DFT results

wurtzite gallium phosphide in P6₃mc, Ga vacancy, growth conditions most conducive to defect formation
functional: r2SCAN with HSE06 band edges
remark: further charges may be stable
formation energy for EF in the middle of the band gap: 2.72 eV

CH₅B₉Br₅Cs in P4/nmm, (1 0 1)-oriented surface, outermost layer H, subsurface H
functional: r2SCAN+rVV10
surface relaxation Δz of the outer H atoms (relative to the slab center, outward positive): 0.03 Å

CuAlTeS in Cc, Ho on Cu's site, in the growth that favours it most
functional: r2SCAN with HSE06 band edges
E_form at the VBM (q = +2): 0.70 eV
E_form at the VBM (q = +1): 1.85 eV
E_form at the VBM (q = 0): 3.29 eV
E_form at the VBM (q = -1): 5.71 eV
E_form at the VBM (q = -2): 7.88 eV
E_form at the VBM (q = -3): 10.66 eV

Cu2HfTe2Se in C2/m, self-trapped electron
functional: r2SCAN
remark: no self-trapped carrier was found
energy gain upon self-trapping: 0.00 eV

HfZrAu2Ga2 in P-6m2, (10-11) surface, ending in half a plane of Au over Zr
functional: r2SCAN
electron work function: 4.03 eV

alpha-tin monoxide, dilute Zr atom occupying a Sn lattice site
functional: r2SCAN+rVV10
remark: with a chemical potential of 0.0 eV for the replaced atom
impurity solution energy relative to its pure element: -2.14 eV

Cu₂GeTeS₂ in Imm2, (1 1 0)-oriented surface, outermost layer a half layer of Te, subsurface Cu
functional: r2SCAN
azimuthally averaged tensile surface stress: 0.4 N/m

bixbyite indium oxide in Ia-3, vacancy–F defect pair (V_In–F_O)
functional: HSE06
remark: the host may rearrange around F_O–v_In(+2); the host may rearrange around F_O–v_In(+1)
(+/2+) defect level above the top of the valence band: 0.59 eV
(+/2+) defect level below the bottom of the conduction band: 2.02 eV

AgAsSeS in Pm, (0 0 1)-oriented surface, outermost layer Ag, subsurface S and, on the other side, outermost layer Se, subsurface As
functional: r2SCAN
γ_avg: 0.27 J m⁻²
half the trace of the mean surface stress tensor (tensile positive): -0.1 N/m

CdS in P63mc, S vacancy, site 2a at 0 0 0.19, in the growth that favours it most
functional: r2SCAN+rVV10 with HSE06 band edges
E_form at the VBM (q = +2): -0.84 eV
E_form at the VBM (q = +1): 0.73 eV
E_form at the VBM (q = 0): 1.30 eV
E_form at the VBM (q = -1): 3.70 eV
E_form at the VBM (q = -2): 6.32 eV

dibismuth trimolybdenum dodecaoxide (Bi₂Mo₃O₁₂) in P2₁/c, (0 1 0)-oriented surface, outermost layer O, subsurface 5 O
functional: r2SCAN
azimuthally averaged tensile surface stress: 0.3 N/m

alpha-quartz SiO2 in P3221, Mg on Si's site next to interstitial F
functional: PBE0
remark: Mg_Si–F_i can rearrange into a lower defect; F_i can rearrange into a lower defect
binding energy of the complex for Mg_Si′ + Fᵢ′ -> (Mg_Si–Fᵢ)′′ (positive = bound): 0.38 eV